Simulation summary

Calculations on V2Ni5Ir (Pbam) with r2SCAN meta-GGA yield an average volume per atom of 11.5 Å^3/atom.

Calculations on Ca₃Ni₃Si₂ (Pnma, no. 62) with r2SCAN meta-GGA yield an unscreened Drude plasma energy of 2.36 eV, a smallest principal value of unscreened ħω_p of 1.20 eV, a lowest bulk plasmon energy of 13.37 eV, a negative of the ratio of the real to the imaginary part of the permittivity at 633 nm of 0.54, a solar absorptivity of the opaque material of 42 % and a luminous transmittance of a 10 nm thick film of 43 %.

With r2SCAN meta-GGA, we obtain for Y₃Ni₄Ga₂ (C2/m, no. 12) an average Y Bader charge of 1.58 e, an average Ni Bader charge of -0.97 e and an average Ga Bader charge of -0.42 e.

Calculations on YAgW₂O₈ (P1, no. 1) with r2SCAN meta-GGA yield a conduction-band density-of-states effective mass of 3.0 m_e, an effective density of states in the conduction band at 300 K of 1.3e+20 per cm³, an energy distance from the lowest conduction band to the next of 0.45 eV, a hole eff. mass of 3.7 m_e, a valence-band density-of-states effective mass of 4.9 m_e and an effective density of states in the valence band at 300 K of 2.7e+20 per cm³.

With r2SCAN meta-GGA, we obtain for YAu₂InGa (P4/nmm, no. 129) a number of electrons in occupied 4d states per Y atom of 1.9, a band center ε_4d − E_F of occupied Y states of -2.31 eV, a number of electrons in occupied 5d states per Au atom of 9.6, a band center ε_5d − E_F of occupied Au states of -5.19 eV, a number of electrons in occupied 5s states per In atom of 1.1 and a band center ε_5s − E_F of occupied In states of -6.02 eV.

Calculations on C₁₁H₈Br₂ (P-1, no. 2) with r2SCAN+rVV10 shifted to the HSE06 gap yield a refractive index n at 30° from [010] (λ = 589 nm) of 1.69, an index of refraction at 589 nm along a principal axis tilted 37° from a of 2.08 and a n at 589 nm along the indicatrix axis 50° from the crystallographic c axis of 2.32.

With r2SCAN meta-GGA, we obtain for ordered Ca₃In₀.₅Ga₀.₅ (I4/mmm, no. 139) a Re(ε) at 633 nm of -9.0 and an Im(ε) at 633 nm of 5.2.

With r2SCAN meta-GGA, we obtain for Zr3NiPtAuZn3 (P-6) a plasma energy ħω_p of 3.32 eV, a Fermi-surface rms average of v_F of 3.59 ×10⁵ m/s, a ρ_0λ product of 17.1 ×10⁻¹⁶ Ω m², a min. plasma freq. of 2.22 eV, a ħω_p (max) of 4.82 eV and a ρλ product along the best axis of 8.67 ×10⁻¹⁶ Ω m².

Calculations on Li₄(OH)₃Cl (P2₁/m, no. 11) with r2SCAN shifted to the HSE06 gap yield a long-wavelength refractive index of 1.49, an electronic dielectric constant of 2.23, a real part of the complex refractive index at 589 nm of 1.50, a long-wavelength birefringence of 0.010, a Δn at 589 nm of 0.010 and a V_d of 59.

With r2SCAN+U, we obtain for Cs₂Cu₃FeF₁₂ (C2/m, no. 12) an E_form of -2.34 eV atom⁻¹.

With r2SCAN meta-GGA, we obtain for CaRu₃O₁₂ (R3c, no. 161) a density of 2.98 g/cm3.

With r2SCAN meta-GGA, we obtain for Pd8ZnSb2 (Immm) an average interband ε₂ between 800 and 2500 nm of 42.